Simulation summary

| crystal | space group | theory | K0 [GPa] |
|---|---|---|---|
| ZrAl2Ga | I4/mmm, tetragonal | DFT-PBEsol | 110 |
| Hf2Ti2CN3 | Pmmm, orthorhombic | PET-OMAD-S (machine-learned potential) | 264 |
| MnAl2S2Se2 | P1, triclinic | DFT-PBEsol | 40 |
| AgPdAl2 | Fm-3m, cubic | DFT-PBEsol | 143 |
| LiVCoAl | F-43m, cubic | PET-OMat-S (machine-learned potential) | 132 |
| Mg2LiInSe4 | Cm | PET-MAD-S 1.6 (machine-learned potential) | 40 |
| NiCu2Al | P4/mmm, tetragonal | DFT-PBEsol | 168 |
| Zr4InC2S | P-6m2, hexagonal | SevenNet-0 (machine-learned potential) | 129 |
| CaTa2O6 | P4/mmm | SevenNet-l3i5 (machine-learned potential) | 196 |
| RhAl7 | P4/mmm, tetragonal | hybrid DFT (HSE06) | 112 |
| Ti3C2Ga | P6_3/mmc, hexagonal | DFT-PBEsol | 173 |
| Zn2PbO4 | Fd-3m, cubic | hybrid DFT (HSE06) | 156 |